Calculated properties

double perovskite Ba2InTaO6 / r²SCAN / fixed-lattice el-ph contribution to dE_g/dT at 300 K: -0.78 meV/K / electron-phonon zero-point renormalization of the band gap (fixed lattice): -572 meV / phonon-induced band gap shift at 300 K (fixed lattice, including zero-point motion): -702 meV
ordered Mg0.75Cd0.25Se (space group #215) / r²SCAN / lattice dilation term of the bandgap temperature coefficient at 300 K: -0.05 meV/K / zero-point lattice expansion (ZPLE) contribution to the band gap ZPR: -19 meV / thermal expansion (TE) correction to the static-lattice bandgap at 300 K: -24 meV
ordered BaZr0.5Ti0.5O3 (space group #225) / r²SCAN / fixed-lattice el-ph contribution to dE_g/dT at 300 K: -0.13 meV/K / electron-phonon zero-point renormalization of the band gap (fixed lattice): -392 meV / phonon-induced band gap shift at 300 K (fixed lattice, including zero-point motion): -395 meV
Mg2TeS (space group I-42d) / r²SCAN / bandgap temperature coefficient dE_g/dT at 300 K: -1.16 meV/K / zero-point renormalization of the band gap: -230 meV / band gap renormalization at 300 K: -464 meV / E_g(300 K) − E_g(0 K): -234 meV / ⟨ε_∞⟩: 4.50